## solute Zr(OH)<sub>3</sub>-NH<sub>2</sub> in liquid H2O, pre-attack state, target bond denoted by the dash
ωB97M-V/SMD//B3LYP-D4 results
Zr–N(leaving group) Wiberg bond index: 0.39
IAO atomic charge at the Zr centre: 1.72 e
leaving N atom charge (IAO): -0.81 e
E<sub>HOMO</sub>: -10.440 eV
LUMO energy (may be a diffuse state): 0.612 eV

## intermediate in the aqueous cleavage of the Zr-N bond of ZrF3-NH2 (a cluster model of the oxidised surface of a nitride of Zr) by HF with H3O⁺, 3 further explicit waters, etchant at 1 mol/L, its parts already together, a path on which the metal first binds the new group; at this point: with the bond whole and a new group other than water on the metal
ωB97M-V/SMD//B3LYP-D4 results
Zr–N(leaving group) Wiberg bond index: 0.35
IAO atomic charge at the Zr centre: 1.92 e
leaving N atom charge (IAO): -0.81 e
Wiberg bond order (WBO) of the new zirconium–oxygen bond: 0.37

## third transition state in the aqueous cleavage of the Zr-N bond of ZrF3-NH2 (a cluster model of the oxidised surface of a nitride of Zr) by HF2⁻, 3 further explicit waters, etchant at 1 mol/L, a path on which the metal first binds the new group; at this point: Zr-N breaks
ωB97M-V/SMD//B3LYP-D4 results
Zr–N(leaving group) Wiberg bond index: 0.12
IAO atomic charge at the Zr centre: 1.87 e
leaving N atom charge (IAO): -0.84 e